Within transition-state theory on r2SCAN+rVV10, bis(ethylcyclopentadienyl)ruthenium adsorbed on a full inhibitor layer of acetic acid (bound by AcOH + OH* → C2H3O2* + H2O; 3.4 per nm²), less one molecule per cell, on amorphous WO3 with 4.1 OH per nm² (a model of tungsten's native oxide) (1.46 nm² cell, gas at 10 Pa) (remark: not checked against measurements; its electronic state is in doubt; one patch of a glass that a learned potential made; with estimated vibrations) is found to have a log10 θ_mol,eq (fractional, non-reactive) at 250 °C of -5.6.
Within rev-vdW-DF2, N in place of one Ti atom 1.3 Å below the Si-terminated C49-TiSi2(021) surface (axes a < c < b, N relaxes off the site) (remark: the real surface would probably be partly covered by its own adatoms; a host atom moved far off its site) is found to have a Δz of N from the topmost clean-surface atoms (positive outward) of 0.11 Å, an off-site relaxation distance of nitrogen of 1.98 Å, a nearest-neighbor N–Si distance of 1.71 Å, a nearest-neighbor N–Ti distance of 2.12 Å, a net Bader charge of N of -1.97 e and a maximum host-atom displacement Δr_max of 1.26 Å.
Within scalar-relativistic PBE0, an isolated neutral Mo–Ir atom pair (for the lowest-energy unrestricted determinant found) (remark: unlike r2SCAN's) is found to have a net unpaired electron count at an internuclear distance of 0.35 Å of 3 and a net unpaired electron count at an internuclear distance of 0.45 Å of 5.
Within RPBE, the Si adatom on Ni-terminated δ-Ni2Si(100) (unreconstructed, termination with the lowest surface energy) (remark: not checked against measurements) is found to have an effective energy of formation at 300 °C with respect to the bulk stoichiometric crystal of 0.57 eV.
Within r²SCAN, a suspended (110)-oriented film, 0.81 nm in thickness, of cubic nickel monoaluminide (NiAl) (space group Pm-3m) (4 monolayers) (remark: this method missed its lab check on elements' work functions) is found to have a workfunction ϕ of 4.82 eV.
Within HSE06 on r2SCAN geometries, a Zn atom (neighbours O at 1.93, 1.95 and 2.06 Å; H at 1.71 Å; nearest metal Zn at 2.82 Å; 1.71 Å from the defect) at an O vacancy holding two H (charge +1; as two H on metals; the missing O was bonded to 2 In and 1 Zn; nearest metals Zn at 1.8 Å, In at 2.1 Å, In at 2.2 Å, In at 3.2 Å and In at 3.4 Å) in amorphous In-Zn oxide (In:Zn = 1:1) (remark: a learned potential made the glass; the structure isn't a minimum in HSE06; this form is never the stable one in HSE06) is found to have a l = 0 component of the spin population in the atom's PAW augmentation sphere of 0.000 electrons, a p spin population ρp inside the atom's PAW sphere of 0.026 electrons and a net spin of d character in the atom's projector augmented-wave sphere of 0.045 electrons.
A nitrogen–gallium divacancy in gallium nitride (GaN) (charge -1, spin 1/2, about C1 symmetry, nucleus: N with 3 Ga at 1.92 to 1.93 Å, with the most spin) was studied in r2SCAN on HSE06 geometries, where its ¹⁴N NQCC equals 3.63 MHz and its site spin magnetisation (Voronoi-cell integration) equals 0.779 electrons.
Within r2SCAN+rVV10, the (31-40) 180° domain wall in wurtzite AlN (IDB*-type boundary kinked every 3½ cells, advancing by displacement of its kinks, biaxially strained by +3% in the plane normal to the polar axis) (remark: this method missed its lab check) is found to have an excess thickness due to the domain wall of 4 pm.